First-principles data

Q: What does DFT-r2SCAN give for tetragonal Ba₂Au₃GaAl₄ (P4̄m2, No. 115)?
A: The EFG tensor eigenvalue V_zz for Ba is 4.21 ×10²¹ V/m², the quadrupole asymmetry parameter for barium is 0.51, the absolute value of eQV_zz/h at the barium nucleus is 24.0 MHz, the position of the highest-frequency peak in the barium NQR spectrum is 12.5 MHz, the EFG tensor eigenvalue V_zz for Ga is -7.50 ×10²¹ V/m² and the quadrupole asymmetry parameter for gallium is 0.00.

Task: estimate the DFT-r2SCAN result for monoclinic Ca₈PtZn₂ (Cm, No. 8).
Answer: EFG tensor eigenvalue V_zz for Zn 2.26 ×10²¹ V/m², quadrupole asymmetry parameter for zinc 0.68, absolute value of eQV_zz/h at the zinc nucleus 6.66 MHz and position of the highest-frequency peak in the zinc NQR spectrum 1.86 MHz